PrPdSb (P63/mmc) by r²SCAN -> PDOS(E_F) of praseodymium 5d orbitals per eV per atom of Pr 0.72, PDOS(E_F) of palladium 4d orbitals per eV per atom of Pd 0.095, PDOS(E_F) of antimony 5s orbitals per eV per atom of Sb 0.005, PDOS(E_F) of antimony 5p orbitals per eV per atom of Sb 0.073
Al4Ag4Ba3 (Cmcm, no. 63) by r²SCAN -> PDOS(E_F) of barium 5d orbitals per eV per atom of Ba 0.65, PDOS(E_F) of silver 4d orbitals per eV per atom of Ag 0.032, PDOS(E_F) of aluminum 3p orbitals per eV per atom of Al 0.31
GaFe6B2 (Immm, no. 71) by r²SCAN -> PDOS(E_F) of iron 3d orbitals per eV per atom of Fe 0.55, PDOS(E_F) of gallium 4s orbitals per eV per atom of Ga 0.028, PDOS(E_F) of gallium 4p orbitals per eV per atom of Ga 0.22, PDOS(E_F) of boron 2p orbitals per eV per atom of B 0.16
TaGeSi (P3212, no. 153) by r²SCAN -> PDOS(E_F) of tantalum 5d orbitals per eV per atom of Ta 0.79, PDOS(E_F) of germanium 4s orbitals per eV per atom of Ge 0.031, PDOS(E_F) of germanium 4p orbitals per eV per atom of Ge 0.14, PDOS(E_F) of silicon 3p orbitals per eV per atom of Si 0.14
Cu5Pd6Nb (Cmmm, no. 65) by r²SCAN -> PDOS(E_F) of niobium 4d orbitals per eV per atom of Nb 0.83, PDOS(E_F) of palladium 4d orbitals per eV per atom of Pd 0.19, PDOS(E_F) of copper 3d orbitals per eV per atom of Cu 0.12
PaC2 (protactinium dicarbide) (I4/mmm, no. 139) by r²SCAN -> PDOS(E_F) of protactinium 6d orbitals per eV per atom of Pa 0.38, PDOS(E_F) of protactinium 5f orbitals per eV per atom of Pa 1.39, PDOS(E_F) of carbon 2p orbitals per eV per atom of C 0.29
LaZn5 (P6/mmm) by r²SCAN -> PDOS(E_F) of lanthanum 5d orbitals per eV per atom of La 0.81, PDOS(E_F) of lanthanum 4f orbitals per eV per atom of La 0.11, PDOS(E_F) of zinc 3d orbitals per eV per atom of Zn 0.007
IrAlSi (Amm2) by r²SCAN -> PDOS(E_F) of iridium 5d orbitals per eV per atom of Ir 0.25, PDOS(E_F) of aluminum 3p orbitals per eV per atom of Al 0.16, PDOS(E_F) of silicon 3p orbitals per eV per atom of Si 0.21
Ga9Pt2Sc3 (Immm, no. 71) by r²SCAN -> PDOS(E_F) of scandium 3d orbitals per eV per atom of Sc 0.69, PDOS(E_F) of platinum 5d orbitals per eV per atom of Pt 0.17, PDOS(E_F) of gallium 4s orbitals per eV per atom of Ga 0.038, PDOS(E_F) of gallium 4p orbitals per eV per atom of Ga 0.16
HfScCa2As4 (P2/m, no. 10) by r²SCAN -> PDOS(E_F) of calcium 3d orbitals per eV per atom of Ca 0.13, PDOS(E_F) of scandium 3d orbitals per eV per atom of Sc 0.14, PDOS(E_F) of hafnium 5d orbitals per eV per atom of Hf 0.14, PDOS(E_F) of arsenic 4s orbitals per eV per atom of As 0.004, PDOS(E_F) of arsenic 4p orbitals per eV per atom of As 0.40
BaTe5 (Cmmm, no. 65) by r2SCAN+rVV10 -> PDOS(E_F) of barium 5d orbitals per eV per atom of Ba 0.15, PDOS(E_F) of tellurium 5s orbitals per eV per atom of Te 0.027, PDOS(E_F) of tellurium 5p orbitals per eV per atom of Te 0.49
GaZn2Sr2 (C2/c, no. 15) by r²SCAN -> PDOS(E_F) of strontium 4d orbitals per eV per atom of Sr 0.60, PDOS(E_F) of zinc 3d orbitals per eV per atom of Zn 0.007, PDOS(E_F) of gallium 4s orbitals per eV per atom of Ga 0.030, PDOS(E_F) of gallium 4p orbitals per eV per atom of Ga 0.47
BaIrZn2Sn (P4/mmm) by r²SCAN -> PDOS(E_F) of barium 5d orbitals per eV per atom of Ba 1.23, PDOS(E_F) of iridium 5d orbitals per eV per atom of Ir 0.67, PDOS(E_F) of zinc 3d orbitals per eV per atom of Zn 0.007, PDOS(E_F) of tin 5s orbitals per eV per atom of Sn 0.017, PDOS(E_F) of tin 5p orbitals per eV per atom of Sn 0.57
GaCuPtBa (R3m, no. 160) by r²SCAN -> PDOS(E_F) of barium 5d orbitals per eV per atom of Ba 0.55, PDOS(E_F) of platinum 5d orbitals per eV per atom of Pt 0.29, PDOS(E_F) of copper 3d orbitals per eV per atom of Cu 0.12, PDOS(E_F) of gallium 4s orbitals per eV per atom of Ga 0.046, PDOS(E_F) of gallium 4p orbitals per eV per atom of Ga 0.78
Sn2InMg2 (P4/mbm, no. 127) by r²SCAN -> PDOS(E_F) of indium 5s orbitals per eV per atom of In 0.085, PDOS(E_F) of indium 5p orbitals per eV per atom of In 0.20, PDOS(E_F) of tin 5s orbitals per eV per atom of Sn 0.054, PDOS(E_F) of tin 5p orbitals per eV per atom of Sn 0.41
Hg2CuF8 (C2/m, no. 12) by r²SCAN -> PDOS(E_F) of copper 3d orbitals per eV per atom of Cu 0.30, PDOS(E_F) of mercury 5d orbitals per eV per atom of Hg 0.20, PDOS(E_F) of fluorine 2p orbitals per eV per atom of F 0.17